Simulation summary

| formula | space group | functional | result |
|---|---|---|---|
| Ta3Cr3N | Fd-3m | DFT-r2SCAN | Drude plasma energy ħΩ_p 1.67 eV; rms band velocity at the Fermi level 1.49 ×10⁵ m/s; product of electrical resistivity ρ and carrier mean free path λ 31.1 ×10⁻¹⁶ Ω m²; degree of transport spin polarisation -10 % |
| Sc2Nb4In3C3 | C2/c | DFT-r2SCAN | Drude plasma energy ħΩ_p 2.27 eV; rms band velocity at the Fermi level 2.68 ×10⁵ m/s; product of electrical resistivity ρ and carrier mean free path λ 27.9 ×10⁻¹⁶ Ω m²; lowest Drude plasma frequency 1.81 eV; maximum plasma frequency 2.54 eV; best-axis ρλ 22.9 ×10⁻¹⁶ Ω m² |
| Ho3Co2Ge4 | C2/m | DFT-r2SCAN | Drude plasma energy ħΩ_p 2.24 eV; rms band velocity at the Fermi level 2.78 ×10⁵ m/s; product of electrical resistivity ρ and carrier mean free path λ 30.1 ×10⁻¹⁶ Ω m²; lowest Drude plasma frequency 1.74 eV; maximum plasma frequency 2.58 eV; best-axis ρλ 23.6 ×10⁻¹⁶ Ω m² |
| Cs2CrPu2Se6 | C2/m | r²SCAN+rVV10 | Drude plasma energy ħΩ_p 0.43 eV; rms band velocity at the Fermi level 0.58 ×10⁵ m/s; product of electrical resistivity ρ and carrier mean free path λ 223 ×10⁻¹⁶ Ω m²; lowest Drude plasma frequency 0.06 eV; maximum plasma frequency 0.71 eV; best-axis ρλ 89.9 ×10⁻¹⁶ Ω m² |
| Au5Zn5Al2 | R-3m | DFT-r2SCAN | Drude plasma energy ħΩ_p 6.93 eV; rms band velocity at the Fermi level 11.7 ×10⁵ m/s; product of electrical resistivity ρ and carrier mean free path λ 12.5 ×10⁻¹⁶ Ω m²; lowest Drude plasma frequency 5.43 eV; maximum plasma frequency 7.57 eV; best-axis ρλ 10.7 ×10⁻¹⁶ Ω m² |
| Au8In3Ga2 | C2/m | DFT-r2SCAN | Drude plasma energy ħΩ_p 5.61 eV; rms band velocity at the Fermi level 8.88 ×10⁵ m/s; product of electrical resistivity ρ and carrier mean free path λ 15.1 ×10⁻¹⁶ Ω m²; lowest Drude plasma frequency 4.91 eV; maximum plasma frequency 6.13 eV; best-axis ρλ 12.8 ×10⁻¹⁶ Ω m² |
| Sc4Bi2SbSe | P2/m | r²SCAN+rVV10 | Drude plasma energy ħΩ_p 3.37 eV; rms band velocity at the Fermi level 5.78 ×10⁵ m/s; product of electrical resistivity ρ and carrier mean free path λ 25.2 ×10⁻¹⁶ Ω m²; lowest Drude plasma frequency 3.23 eV; maximum plasma frequency 3.49 eV; best-axis ρλ 23.8 ×10⁻¹⁶ Ω m² |
| Sc5HfRh6 | Cmmm | DFT-r2SCAN | Drude plasma energy ħΩ_p 4.65 eV; rms band velocity at the Fermi level 5.22 ×10⁵ m/s; product of electrical resistivity ρ and carrier mean free path λ 13.2 ×10⁻¹⁶ Ω m²; lowest Drude plasma frequency 4.52 eV; maximum plasma frequency 4.77 eV; best-axis ρλ 12.6 ×10⁻¹⁶ Ω m² |
| Pd8Ga2Sb | C2/m | DFT-r2SCAN | Drude plasma energy ħΩ_p 4.91 eV; rms band velocity at the Fermi level 6.12 ×10⁵ m/s; product of electrical resistivity ρ and carrier mean free path λ 13.3 ×10⁻¹⁶ Ω m²; lowest Drude plasma frequency 4.41 eV; maximum plasma frequency 5.28 eV; best-axis ρλ 12.0 ×10⁻¹⁶ Ω m² |
| Mg2Ag5Au5 | C2/m | DFT-r2SCAN | Drude plasma energy ħΩ_p 6.86 eV; rms band velocity at the Fermi level 10.9 ×10⁵ m/s; product of electrical resistivity ρ and carrier mean free path λ 11.9 ×10⁻¹⁶ Ω m²; lowest Drude plasma frequency 6.48 eV; maximum plasma frequency 7.08 eV; best-axis ρλ 11.3 ×10⁻¹⁶ Ω m² |
| Nb4Ir5Ga | Pmmm | DFT-r2SCAN | Drude plasma energy ħΩ_p 5.73 eV; rms band velocity at the Fermi level 5.40 ×10⁵ m/s; product of electrical resistivity ρ and carrier mean free path λ 8.79 ×10⁻¹⁶ Ω m²; lowest Drude plasma frequency 3.61 eV; maximum plasma frequency 6.93 eV; best-axis ρλ 6.09 ×10⁻¹⁶ Ω m² |
| Fe13Co3 | Amm2 | DFT-r2SCAN | Drude plasma energy ħΩ_p 5.86 eV; rms band velocity at the Fermi level 5.73 ×10⁵ m/s; product of electrical resistivity ρ and carrier mean free path λ 10.6 ×10⁻¹⁶ Ω m²; lowest Drude plasma frequency 5.85 eV; maximum plasma frequency 5.88 eV; best-axis ρλ 10.1 ×10⁻¹⁶ Ω m² |
| Nb4WSi3 | I4/mcm | DFT-r2SCAN | Drude plasma energy ħΩ_p 2.98 eV; rms band velocity at the Fermi level 2.89 ×10⁵ m/s; product of electrical resistivity ρ and carrier mean free path λ 17.8 ×10⁻¹⁶ Ω m²; lowest Drude plasma frequency 2.74 eV; maximum plasma frequency 3.40 eV; best-axis ρλ 13.6 ×10⁻¹⁶ Ω m² |
| La6GeSe3S2 | C2/m | r²SCAN+rVV10 | Drude plasma energy ħΩ_p 3.30 eV; rms band velocity at the Fermi level 5.18 ×10⁵ m/s; product of electrical resistivity ρ and carrier mean free path λ 24.8 ×10⁻¹⁶ Ω m²; lowest Drude plasma frequency 2.95 eV; maximum plasma frequency 3.63 eV; best-axis ρλ 20.9 ×10⁻¹⁶ Ω m² |
| LaPdPtAl | P-6m2 | DFT-r2SCAN | Drude plasma energy ħΩ_p 4.42 eV; rms band velocity at the Fermi level 5.64 ×10⁵ m/s; product of electrical resistivity ρ and carrier mean free path λ 15.5 ×10⁻¹⁶ Ω m²; lowest Drude plasma frequency 3.63 eV; maximum plasma frequency 4.76 eV; best-axis ρλ 13.7 ×10⁻¹⁶ Ω m² |
| Ta2CoSi2 | C2/m | DFT-r2SCAN | Drude plasma energy ħΩ_p 2.01 eV; rms band velocity at the Fermi level 2.89 ×10⁵ m/s; product of electrical resistivity ρ and carrier mean free path λ 38.0 ×10⁻¹⁶ Ω m²; lowest Drude plasma frequency 1.85 eV; maximum plasma frequency 2.28 eV; best-axis ρλ 29.3 ×10⁻¹⁶ Ω m² |
| Ni6Cu3Zn | Cm | DFT-r2SCAN | Drude plasma energy ħΩ_p 5.06 eV; rms band velocity at the Fermi level 3.60 ×10⁵ m/s; product of electrical resistivity ρ and carrier mean free path λ 9.08 ×10⁻¹⁶ Ω m²; lowest Drude plasma frequency 4.44 eV; maximum plasma frequency 5.92 eV; best-axis ρλ 5.77 ×10⁻¹⁶ Ω m² |
| Y8RhAu2 | C2/m | DFT-r2SCAN | Drude plasma energy ħΩ_p 1.87 eV; rms band velocity at the Fermi level 2.42 ×10⁵ m/s; product of electrical resistivity ρ and carrier mean free path λ 35.9 ×10⁻¹⁶ Ω m²; lowest Drude plasma frequency 1.72 eV; maximum plasma frequency 2.04 eV; best-axis ρλ 32.0 ×10⁻¹⁶ Ω m² |
| NiPdGe | P4/nmm | DFT-r2SCAN | Drude plasma energy ħΩ_p 3.43 eV; rms band velocity at the Fermi level 6.24 ×10⁵ m/s; product of electrical resistivity ρ and carrier mean free path λ 27.2 ×10⁻¹⁶ Ω m²; lowest Drude plasma frequency 3.31 eV; maximum plasma frequency 3.49 eV; best-axis ρλ 25.8 ×10⁻¹⁶ Ω m² |
| IrNb3Te6 | P6322 | DFT-r2SCAN | Drude plasma energy ħΩ_p 1.17 eV; rms band velocity at the Fermi level 1.71 ×10⁵ m/s; product of electrical resistivity ρ and carrier mean free path λ 70.9 ×10⁻¹⁶ Ω m²; lowest Drude plasma frequency 0.93 eV; maximum plasma frequency 1.55 eV; best-axis ρλ 48.6 ×10⁻¹⁶ Ω m² |
| Ni2Rh4IrPt2 | C2/m | DFT-r2SCAN | Drude plasma energy ħΩ_p 4.81 eV; rms band velocity at the Fermi level 3.28 ×10⁵ m/s; product of electrical resistivity ρ and carrier mean free path λ 7.89 ×10⁻¹⁶ Ω m²; lowest Drude plasma frequency 4.41 eV; maximum plasma frequency 5.11 eV; best-axis ρλ 7.34 ×10⁻¹⁶ Ω m² |
| La2Pd4SnSb3 | P-4m2 | DFT-r2SCAN | Drude plasma energy ħΩ_p 3.77 eV; rms band velocity at the Fermi level 5.16 ×10⁵ m/s; product of electrical resistivity ρ and carrier mean free path λ 19.5 ×10⁻¹⁶ Ω m²; lowest Drude plasma frequency 2.75 eV; maximum plasma frequency 4.19 eV; best-axis ρλ 16.1 ×10⁻¹⁶ Ω m² |
| NiPt | I4/mmm | DFT-r2SCAN | Drude plasma energy ħΩ_p 5.48 eV; rms band velocity at the Fermi level 4.27 ×10⁵ m/s; product of electrical resistivity ρ and carrier mean free path λ 8.01 ×10⁻¹⁶ Ω m²; lowest Drude plasma frequency 4.79 eV; maximum plasma frequency 5.79 eV; best-axis ρλ 7.42 ×10⁻¹⁶ Ω m² |
| YPt2Ag | P4/mmm | DFT-r2SCAN | Drude plasma energy ħΩ_p 3.79 eV; rms band velocity at the Fermi level 8.08 ×10⁵ m/s; product of electrical resistivity ρ and carrier mean free path λ 29.9 ×10⁻¹⁶ Ω m²; lowest Drude plasma frequency 3.63 eV; maximum plasma frequency 4.10 eV; best-axis ρλ 24.5 ×10⁻¹⁶ Ω m² |